Within PBEsol, intermetallic RuFe (Cm) (-0.5% equibiaxial strain in (001)) (remark: doubtful) is found to have a DOS within ~0.2 eV of EF of 1.418 states/eV per atom, an energy relative to the unstrained structure of 1.068 meV per atom and a ⟨σ∥⟩ (tension positive) of -2.906 GPa.
WSbI (P-6m2) was studied in LDA, where its DOS within ~0.2 eV of EF equals 0.897 states/eV per atom.
magnesium lithium germanide (Mg2LiGe) (F-43m) was studied in RPBE (remark: doubtful), where its DOS within ~0.2 eV of EF equals 0.392 states/eV per atom and its mean magnitude of the group velocity on the Fermi surface equals 7.758 10⁵ m/s.
B2 AuCd was studied in PW91, where its DOS within ~0.2 eV of EF equals 0.248 states/eV per atom.
BaCaRu2O6 (Imm2) (on the lattice of BaSrRu2O6) was studied in PW91, where its DOS within ~0.2 eV of EF equals 0.440 states/eV per atom, its spin polarization near the Fermi level equals -31.74 % and its largest local magnetic moment (spin contribution) equals 1.242 Bohr magnetons.
TaSbS5 (I4mm) was studied in WC, where its DOS within ~0.2 eV of EF equals 0.427 states/eV per atom.
intermetallic NiZnInBi (P3m1) was studied in LDA, where its DOS within ~0.2 eV of EF equals 0.380 states/eV per atom and its mean magnitude of the group velocity on the Fermi surface equals 8.262 10⁵ m/s.
Within WC, titanium tantalum carbide (TiTaC2) (Pmmn) is found to have a DOS within ~0.2 eV of EF of 0.304 states/eV per atom.
chromium manganese selenide (CrMnSe2) (Imm2) was studied in PBE, where its DOS within ~0.2 eV of EF equals 0.529 states/eV per atom, its spin polarization near the Fermi level equals 30.23 % and its largest local magnetic moment (spin contribution) equals 3.877 Bohr magnetons.
Within LDA, rock-salt TaC (Fm-3m) (-2% uniaxial strain along [111]) is found to have a DOS within ~0.2 eV of EF of 0.322 states/eV per atom and a mean magnitude of the group velocity on the Fermi surface of 9.281 10⁵ m/s.
intermetallic IrPtCoAl3 (P4mm) (uniaxial strain ∥ [100]: +1.6%) was studied in PBEsol, where its DOS within ~0.2 eV of EF equals 0.425 states/eV per atom, its energy relative to the unstrained structure equals 1.602 meV per atom and its uniaxial stress (tension positive) equals 2.327 GPa.
Al2Ga3N3Sb2 (R3m) was studied in rev-vdW-DF2 (remark: doubtful), where its DOS within ~0.2 eV of EF equals 0.205 states/eV per atom.
Within revTPSS, niobium molybdenum arsenide (NbMoAs2) (Pmm2) is found to have a DOS within ~0.2 eV of EF of 0.420 states/eV per atom and a mean magnitude of the group velocity on the Fermi surface of 4.075 10⁵ m/s.
Ni2AuIn3 (Cmmm) was studied in PBE, where its DOS within ~0.2 eV of EF equals 0.522 states/eV per atom.
Within PBEsol, titanium tungsten nitride (TiWN2) (P-6m2) (+2% equibiaxial strain in (0001)) (remark: doubtful: the average over energy may be far from the value at the Fermi level itself, and can even change the other way) is found to have a DOS within ~0.2 eV of EF of 0.500 states/eV per atom.
BeGeCTe (I212121) ((010) biaxial strain, ε∥ = +3%, ε⊥ = 0) was studied in PBEsol, where its DOS within ~0.2 eV of EF equals 0.179 states/eV per atom, its energy relative to the unstrained structure equals 16.98 meV per atom and its ⟨σ∥⟩ (tension positive) equals 5.453 GPa.
intermetallic TaNbNi2Al4 (Cm) (under 2.5 GPa pressure) was studied in LAK, where its DOS within ~0.2 eV of EF equals 0.705 states/eV per atom.
SrMnPb2 (I4/mmm) was studied in SCAN (remark: not the ground state), where its DOS within ~0.2 eV of EF equals 0.502 states/eV per atom, its spin polarization near the Fermi level equals 15.82 % and its largest local magnetic moment (spin contribution) equals 4.122 Bohr magnetons.
Ag3In3Bi2 (Pm) (+2% biaxial strain in the (001) plane) was studied in r2SCAN, where its DOS within ~0.2 eV of EF equals 0.391 states/eV per atom, its energy relative to the unstrained structure equals 1.558 meV per atom and its ⟨σ∥⟩ (tension positive) equals 0.191 GPa.
Ti3NbSi3Ge (Pm) (uniaxial strain ∥ [100]: -1%) was studied in PBE, where its DOS within ~0.2 eV of EF equals 0.579 states/eV per atom.
Within PBEsol, intermetallic CuCoAl2 (Fm-3m) is found to have a DOS within ~0.2 eV of EF of 0.525 states/eV per atom and a mean magnitude of the group velocity on the Fermi surface of 5.426 10⁵ m/s.
nickel indium antimonide (Ni2InSb) (Pmn21) (uniaxial strain ∥ [001]: -1.5%) was studied in LDA, where its DOS within ~0.2 eV of EF equals 0.381 states/eV per atom, its energy relative to the unstrained structure equals 0.605 meV per atom and its uniaxial stress (tension positive) equals -0.680 GPa.
Within WC, Fe2PBr (R-3m) (at 9 GPa) (remark: doubtful) is found to have a DOS within ~0.2 eV of EF of 0.453 states/eV per atom and a spin polarization near the Fermi level of -50.19 %.
Within r2SCAN, Cs2TeBrF6 (Fm-3m) is found to have a DOS within ~0.2 eV of EF of 0.405 states/eV per atom.
TiVO4 (I-4m2) (started as F222) was studied in PBE, where its DOS within ~0.2 eV of EF equals 0.549 states/eV per atom, its spin polarization near the Fermi level equals 95.46 %, its largest local magnetic moment (spin contribution) equals 0.977 Bohr magnetons and its energy per atom referenced to the I-4m2 structure equals 0.00 meV per atom.
NbTaCN (Pm) (uniaxial strain ∥ [100]: -3%) was studied in PBEsol, where its DOS within ~0.2 eV of EF equals 0.596 states/eV per atom, its energy relative to the unstrained structure equals 5.841 meV per atom and its uniaxial stress (tension positive) equals -4.295 GPa.
Within PBEsol, TiMoVN3 (Imm2) (at 6 GPa) is found to have a DOS within ~0.2 eV of EF of 0.620 states/eV per atom.
tantalum titanium nitride (TaTiN) (P31m) was studied in LDA, where its DOS within ~0.2 eV of EF equals 0.436 states/eV per atom.
Within RPBE, a sheet of VPbPCl (on the lattice of TaPbPCl) (remark: doubtful) is found to have a DOS within ~0.2 eV of EF of 0.396 states/eV per atom.
Within revPBE, a 2D form of niobium tin selenide (NbSnSe4) is found to have a DOS within ~0.2 eV of EF of 0.442 states/eV per atom.
tantalum molybdenum ruthenium silicide (Ta2MoRu3Si3) (Amm2) was studied in r2SCAN, where its DOS within ~0.2 eV of EF equals 0.592 states/eV per atom.
Bi2Pd (I4/mmm) (+2.4% biaxial strain in the (001) plane, other dimensions held) was studied in LDA, where its DOS within ~0.2 eV of EF equals 0.409 states/eV per atom, its mean magnitude of the group velocity on the Fermi surface equals 8.429 10⁵ m/s, its energy relative to the unstrained structure equals 15.30 meV per atom and its ⟨σ∥⟩ (tension positive) equals 4.033 GPa.